Computed values

At the DFT (LDA) level, a neutral Ir-on-Al antisite (Ir(Al)) (next to 3 Ir) in IrAg₂CuAl₄ intermetallic [P3m1, no. 156] (relative to the pure elements, supercell of 32 atoms) (remark: doubtful: it includes the strain energy of another functional's geometry) shows a formation energy of 1.4 eV.

According to PBEsol+SOC, the (100) surface plane of MgInAl intermetallic [P4/nmm, no. 129] (10.8 Å thick film) has a density of states within about 0.2 eV of the Fermi level of 0.529 states/eV per atom.

According to DFT-HSE06, the (0001) surface plane of platinum silver telluride Pt₂AgTe₃ [P3̄m1, no. 164] (10.3 Å thick film) (remark: doubtful) has a computed smallest direct gap of 0.575 eV.

According to DFT-r2SCAN, a substitutional Re dopant (Re(Ir)) in iridium (1.85% Re-doped) has a lattice constant a of 3.844 Å, a mean distance from the doped site to its 12 nearest neighbours of 2.694 Å and a change in volume per atom of -0.001 %.

At the DFT-r2SCAN level, In replacing Pt (In(Pt)) in lithium hexahydridoplatinate(IV) [Fm3̄m, no. 225] (site fraction 1/8) shows a substitution energy of 6.2 eV.

According to DFT-PBEsol, Co2PdNi4 [R3m] has a net magnetic moment of 0.9 μB/atom.

At the HSE06+D3 level, a 2D sheet of MoSeTe [Pnnm, no. 58] (thickness of 2 layers) shows a mean distance to the nearest neighbour of 2.570 Å, a height between the outermost atoms of 10.65 Å and a mean spacing of the layers of 6.921 Å.

According to DFT-PBEsol, the (100) surface of Cs5HBr4 [I4/mmm] (10.1 Å film) has a surface energy of 0.2 J/m2.

According to DFT-HSE06, Sc substituting for Hf in HfMoFe4 [F-43m] (1 in 4) (remark: doubtful: it includes the strain energy of another functional's geometry) has a substitution energy of 0.2 eV.

According to DFT-PBEsol, the (100) surface plane of alpha-magnesium sesquicarbide (7.9 Å thick film) has an ionization energy of 4.6 eV.

At the DFT-HSE06 level, Al replacing Ga (Al(Ga)) (11-fold site) in CaPd₄Ga₆ intermetallic [P6̄m2, no. 187] (16.7% Al-doped) shows a density of states within about 0.4 eV of the Fermi level of 0.297 states/eV per atom.

According to MACE-MPA-0 (machine-learned potential), the zirconium ruthenium germanide ZrRu₂Ge₂ [I4/mmm, no. 139] has a volume of 17 Å³/atom.

According to DFT-PBEsol, a (001) slab of silver ferrite (ca. 10 Å thick, in the ordered crystal's own setting) has a work function of 4.4 eV.

At the r2SCAN+rVV10 level, a neutral Co-on-Pd antisite (Co(Pd)) in Co₂Pd intermetallic [P6̄2m, no. 189] (36 atoms/cell) shows a density of states within about 0.4 eV of the Fermi level of 0.779 states/eV per atom, a spin polarisation near the Fermi level of -65.27 %, a net spin moment of the cell of 50.03 μB and a largest spin moment on one atom of 2.025 μB.

At the r2SCAN+SOC level, the (110) surface plane of CaMgYZn intermetallic [P4mm, no. 99] (10.1 Å thick film) shows a density of states within about 0.2 eV of the Fermi level of 0.742 states/eV per atom.

According to DFT (LDA), Zn replacing Si (Zn(Si)) in full-Heusler Co₂FeSi (site fraction 1/8) (remark: doubtful: it includes the strain energy of another functional's geometry) has a substitution energy of 0.7 eV.

According to DFT-HSE06, the (100) surface plane of lanthanum oxide LaO₂ [P1̄, no. 2] (8.8 Å thick film) has a density of states within about 0.2 eV of the Fermi level of 0.520 states/eV per atom.

At the vdW-DF level, stannite-type CZTSe shows a computed gap between filled and empty levels of 0.000 eV.

At the HISS level, the (001) surface plane of iridium nickel oxide Ir₂NiO₆ [P4₂/mnm, no. 136] (13.9 Å thick film) (remark: doubtful) shows an electron affinity of 5.2 eV.

At the DFT-PBEsol level, Mg4PdZn2 [R-3m] shows a bulk modulus of 56 GPa.

According to HISS, the cobalt nickel germanide CoNiGe [Pmc2₁, no. 26] has a computed band gap of 0.0 eV.

According to DFT-HSE06, the lanthanum silver oxide La₄Ag₂O [I4/mmm, no. 139] has a density of states within about 0.4 eV of the Fermi level of 0.702 states/eV per atom.

According to DFT-r2SCAN, a neutral vacancy on the Nb sublattice (V(Nb)) (next to 6 N) in TaNb₃C₂N₂ [P6̄m2, no. 187] (32 atoms/cell) has a mean outward shift of the defect site's first shell of neighbours of 0.084 Å and a largest shift of a host atom of 0.093 Å.

At the DFT-PBEsol level, a neutral Hf vacancy (next to 3 C) in Hf8Al2C3N3 [P-3m1] (48-atom cell) shows a density of states within about 0.4 eV of the Fermi level of 0.294 states/eV per atom.

According to SG4, the (112̄0) surface plane of germanium carbide [P6̄m2, no. 187] (4.8 Å thick film) has a computed band gap of 0.0 eV.

According to DFT-r2SCAN, a neutral vacancy on the La sublattice (V(La)) in strontium lanthanum ruthenium oxide SrLa₂RuO₆ [R3̄, no. 148] (30 atoms/cell) has a net spin moment of the cell of 9 μB and a largest spin moment on one atom of 1.823 μB.

According to HSE06+D3(BJ), HfTi₄Se₈Te₂ [P3̄m1, no. 164] has a density of states within about 0.4 eV of the Fermi level of 0.242 states/eV per atom.

At the r2SCAN+D3(BJ) level, As replacing Si (As(Si)) in ilmenite-type zinc metasilicate (site fraction 1/8) shows a net spin moment of the cell of 1 μB and a largest spin moment on one atom of 0.259 μB.

At the MACE-MPA-0 (machine-learned potential) level, TiAlBr₅Cl [P1, no. 1] shows a volume of 27 Å³/atom.

According to DFT-PBEsol, the sodium zirconium selenide Na₂ZrSe₃ [C2/m, no. 12] has a shortest distance between two atoms of 2.677 Å.

At the vdW-DF-cx level, a neutral vacancy on the La sublattice (V(La)) in Ca₂La₃Sn₃ intermetallic [P6₃/mcm, no. 193] (relative to the pure elements, supercell of 32 atoms) (remark: doubtful: it includes the strain energy of another functional's geometry) shows a formation energy of 2.8 eV.

At the DFT-r2SCAN level, WNiRu₃ intermetallic [Cm, no. 8] shows a mean distance from Ni to its 12 nearest neighbours of 2.667 Å and a mean distance from Ru to its 12 nearest neighbours of 2.673 Å.